Simulation summary

r²SCAN run on InGaZnO4 in the amorphous state, Zn atom (bonded to 4 O; 3.67 Å from the defect) at interstitial H (charge -1; as H on metal; nearest metals Ga at 1.7 Å, Zn at 1.7 Å, Ga at 3.0 Å, In at 3.3 Å and Ga at 3.4 Å) (remark: not checked against measurements; a learned potential made the glass; the structure isn't a minimum in HSE06; usually not the lowest form at this charge; without the cell's charged background, about 0.2 eV higher per unit of positive charge; with the core hole its sign may differ) finished: initial-state Zn 1s binding-energy shift (relative to its element's mean in the defect-free film) = -0.01 eV, initial-state Zn 1s binding-energy shift (relative to the same atom without the defect) = -0.28 eV
r²SCAN run on a-InZnO (In:Zn = 1:5), Zn atom (bonded to 4 O; 3.01 Å from the defect) at interstitial H (charge -1; as a hydroxyl; nearest metals Zn at 2.4 Å, Zn at 2.4 Å, Zn at 2.6 Å, Zn at 2.8 Å and Zn at 2.9 Å) (remark: not checked against measurements; a learned potential made the glass; it may ionize in a larger cell; metals trap two of the electrons, and in HSE06 such forms are almost never as stable as charge +1; includes a lasting rearrangement of the glass; without the cell's charged background, about 0.2 eV higher per unit of positive charge; with the core hole its sign may differ) finished: initial-state Zn 1s binding-energy shift (relative to its element's mean in the defect-free film) = -0.18 eV, initial-state Zn 1s binding-energy shift (relative to the same atom without the defect) = 0.02 eV
r²SCAN run on amorphous In-Zn oxide (In:Zn = 1:3), Zn atom (bonded to 4 O; 3.85 Å from the defect) at an O vacancy holding two H (charge 0; as two H on metals; the missing O was bonded to 1 In and 3 Zn; nearest metals Zn at 1.9 Å, Zn at 2.1 Å, Zn at 2.2 Å, In at 2.3 Å and Zn at 3.0 Å) (remark: not checked against measurements; a learned potential made the glass; with the core hole its sign may differ) finished: initial-state Zn 1s binding-energy shift (relative to its element's mean in the defect-free film) = 0.04 eV, initial-state Zn 1s binding-energy shift (relative to the same atom without the defect) = 0.05 eV
r²SCAN run on amorphous In-Ga-Zn-O (In:Ga:Zn = 3:1:2), Zn atom (bonded to 4 O; 3.97 Å from the defect) at interstitial H (charge -1; as a hydroxyl; nearest metals Zn at 2.2 Å, In at 2.5 Å, In at 2.7 Å, Ga at 3.3 Å and Ga at 3.3 Å) (remark: not checked against measurements; a learned potential made the glass; the structure isn't a minimum in HSE06; it may ionize in a larger cell; metals trap two of the electrons, and in HSE06 such forms are almost never as stable as charge +1; includes a lasting rearrangement of the glass; without the cell's charged background, about 0.2 eV higher per unit of positive charge; with the core hole its sign may differ) finished: initial-state Zn 1s binding-energy shift (relative to its element's mean in the defect-free film) = -0.15 eV, initial-state Zn 1s binding-energy shift (relative to the same atom without the defect) = -0.38 eV
r²SCAN run on amorphous In-Ga-Zn oxide (In:Ga:Zn = 2:1:2), Zn atom (bonded to 4 O; 2.67 Å from the defect) at interstitial H (charge -1; as a hydroxyl; nearest metals In at 2.6 Å, Zn at 2.7 Å, In at 2.7 Å, In at 2.7 Å and In at 2.8 Å) (remark: not checked against measurements; a learned potential made the glass; it may ionize in a larger cell; metals trap two of the electrons, and in HSE06 such forms are almost never as stable as charge +1; includes a lasting rearrangement of the glass; without the cell's charged background, about 0.2 eV higher per unit of positive charge; with the core hole its sign may differ) finished: initial-state Zn 1s binding-energy shift (relative to its element's mean in the defect-free film) = 0.33 eV, initial-state Zn 1s binding-energy shift (relative to the same atom without the defect) = 0.48 eV
r²SCAN run on amorphous In-Ga-Zn-O (In:Ga:Zn = 1:1:2), Zn atom (bonded to 4 O; 3.95 Å from the defect) at an O vacancy (charge 0; the missing O was bonded to 1 In, 1 Ga and 2 Zn; nearest metals Zn at 1.6 Å, In at 1.9 Å, Zn at 2.3 Å, Ga at 2.5 Å and Zn at 3.2 Å) (remark: not checked against measurements; a learned potential made the glass; it may ionize in a larger cell; includes a lasting rearrangement of the glass; with the core hole its sign may differ) finished: initial-state Zn 1s binding-energy shift (relative to its element's mean in the defect-free film) = 0.42 eV, initial-state Zn 1s binding-energy shift (relative to the same atom without the defect) = -0.14 eV
r²SCAN run on amorphous In-Ga-Zn-O (In:Ga:Zn = 1:3:6), Zn atom (with a share of the trapped electrons; neighbours O at 1.92, 2.17 and 2.19 Å; nearest metal Ga at 2.45 Å; 1.56 Å from the defect) at an O vacancy (charge 0; the missing O was bonded to 1 Ga and 2 Zn; nearest metals Zn at 1.6 Å, Ga at 1.6 Å, Zn at 2.2 Å, Zn at 2.6 Å and Ga at 3.3 Å) (remark: not checked against measurements; a learned potential made the glass; with the core hole its sign may differ) finished: initial-state Zn 1s binding-energy shift (relative to its element's mean in the defect-free film) = 0.92 eV, initial-state Zn 1s binding-energy shift (relative to the same atom without the defect) = 0.54 eV
r²SCAN run on amorphous In-Ga-Zn-O (In:Ga:Zn = 5:1:6), Zn atom (neighbours O at 1.95, 1.99, 2.01 and 2.06 Å; H at 1.86 Å; nearest metal Zn at 2.85 Å; 1.86 Å from the defect) at interstitial H (charge -1; as H on metal; nearest metals Zn at 1.9 Å, In at 2.0 Å, In at 2.2 Å, Zn at 3.2 Å and Ga at 3.3 Å) (remark: not checked against measurements; a learned potential made the glass; usually not the lowest form at this charge; without the cell's charged background, about 0.2 eV higher per unit of positive charge; with the core hole its sign may differ) finished: initial-state Zn 1s binding-energy shift (relative to its element's mean in the defect-free film) = 0.04 eV, initial-state Zn 1s binding-energy shift (relative to the same atom without the defect) = -0.18 eV
r²SCAN run on amorphous In-Ga-Zn oxide (In:Ga:Zn = 5:1:3), Zn atom (bonded to 4 O; 2.47 Å from the defect) at an O vacancy holding two H (charge +2; as one H on metal and a hydroxyl; the missing O was bonded to 3 In and 1 Ga; nearest metals Ga at 1.8 Å, In at 2.3 Å, In at 2.3 Å, In at 2.3 Å and In at 3.5 Å) (remark: not checked against measurements; a learned potential made the glass; without the cell's charged background, about 0.2 eV higher per unit of positive charge; with the core hole its sign may differ) finished: initial-state Zn 1s binding-energy shift (relative to its element's mean in the defect-free film) = 0.31 eV, initial-state Zn 1s binding-energy shift (relative to the same atom without the defect) = 0.29 eV
r²SCAN run on amorphous In-Ga-Zn-O (In:Ga:Zn = 1:1:4), Zn atom (bonded to 4 O; 3.55 Å from the defect) at an O vacancy holding one H (charge +1; as H on metal; the missing O was bonded to 4 Zn; nearest metals Zn at 2.0 Å, Zn at 2.0 Å, Zn at 2.0 Å, Zn at 3.0 Å and Zn at 3.4 Å) (remark: not checked against measurements; a learned potential made the glass; without the cell's charged background, about 0.2 eV higher per unit of positive charge; with the core hole its sign may differ) finished: initial-state Zn 1s binding-energy shift (relative to its element's mean in the defect-free film) = 0.10 eV, initial-state Zn 1s binding-energy shift (relative to the same atom without the defect) = 0.14 eV